Computed values

Formula & Case & Method & Remark & Core-level C 1s binding-energy shift (relative to C bonded to H and 2 C in gaseous pyridine, 1.39 and 1.39 Å from its heavy neighbours) [eV] & Initial-state part of the C 1s shift (relative to C bonded to H and 2 C in gaseous pyridine, 1.39 and 1.39 Å from its heavy neighbours) [eV] & Final-state (screening) part of the C 1s shift (relative to C bonded to H and 2 C in gaseous pyridine, 1.39 and 1.39 Å from its heavy neighbours) [eV] \\
\hline
a-SiO$_{2}$ with OH coverage of 4.1 nm⁻² & C atom (in a molecule with no bond to the surface; bonded to H and 2 C; one of 3 alike) of intact adsorbed pyridine, coverage 0.69 × 10¹⁴ cm⁻² & r2SCAN ΔSCF on r2SCAN+rVV10 geometries & not checked against measurements; one small patch, and a learned potential made the glass; the surface is metastable, as it has a lower form & -0.14 & 0.54 & -0.68 \\